DFT results

formula & space group & method & energy relative to the C2/m order with 71% unlike pairs [meV/atom] \\
\hline
YScInN3 & Imm2 & PET-OMAD-S (machine-learned potential) & -12.28 \\